Calculated properties

tetragonal Ag3Te2 (001) surface in #113, 20.5-Å-thick slab by r2SCAN+SOC → density of electronic states g(E) within roughly 0.2 eV on either side of the Fermi level 0.649 states/eV per atom
monoclinic Fe6Ni2Pt (001) surface in #12, 10.5-Å-thick slab by DFT-PBEsol → magnetization M 1.96 μ_B/atom
orthorhombic Zn2TiO4 (zinc orthotitanate) in #74, Li_Zn (4-fold site), 1 out of 8 by DFT-r2SCAN → highest spin moment of any atom 0.155 μB
hexagonal GaHf2N (10-10) surface in #194, 11.0-Å-thick slab by DFT-HSE06 → computed band gap 0.00 eV